Simulation summary

Task: estimate the GGA-PBE result for Sr2HfZrO6 in P4/mmm.
Answer: second-order elastic constant C33 321.6 GPa and second-order elastic constant C44 76.37 GPa

Task: estimate the GGA-PBE result for MgZnTe2 in P3m1.
Answer: second-order elastic constant C33 72.46 GPa and second-order elastic constant C44 12.37 GPa

Task: estimate the optB88-vdW result for Sn₂GeSeTe₂ in P3̄m1, No. 164.
Answer: second-order elastic constant C33 68.45 GPa, second-order elastic constant C44 43.36 GPa, Poisson's ratio from the Hill-averaged bulk and shear moduli 0.219, polycrystalline longitudinal sound velocity 3.762 km/s, shear sound speed (polycrystalline) 2.257 km/s and Debye temperature derived from elastic moduli 237.8 K

Task: estimate the LDA result for AlBP₂ in R3m, No. 160.
Answer: second-order elastic constant C33 291.5 GPa, second-order elastic constant C44 62.30 GPa, Poisson's ratio from the Hill-averaged bulk and shear moduli 0.229, Vickers hardness (empirical model) 11.15 GPa, polycrystalline longitudinal sound velocity 8.896 km/s and shear sound speed (polycrystalline) 5.274 km/s

Task: estimate the GGA-PBEsol result for RbNbO₃ (rubidium niobate) in P4mm, No. 99.
Answer: second-order elastic constant C33 34.87 GPa and second-order elastic constant C44 33.57 GPa